Simulation summary

crystal; theory; photoionization energy of the first trapped electron [eV]; E_binding [eV]
three-coordinate fluorine with a neighboring aluminum atom in polar-phase HfO₂ at a relative chemical potential Δμ(O) of −2.8 eV; VASP (PBEsol, Makov-Payne); 0.755; 0.512